Calculated properties

GW (G0W0 from r2SCAN) gives AlCa2NS2 (Cmc21, No. 36) a calculated minimum direct band gap of 4.774 eV.
r²SCAN gives Al3BAs3Sb (Amm2) (-2% uniaxial strain along [001]) a calculated minimum direct band gap of 1.046 eV.
evGW0@r2SCAN gives aluminum selenide (I41md, No. 109) a calculated minimum direct band gap of 4.238 eV. In experiments on Al2Se3 (wurtzite, P63mc), the band gap is 3.1 eV (298 K).
LDA (VWN) predicts that NaSbSe2 (R-3m) has a calculated minimum direct band gap of 0.863 eV. Measurements on NaSbSe2 (Fm-3m) find a band gap of 1.3 eV (298 K, approximate).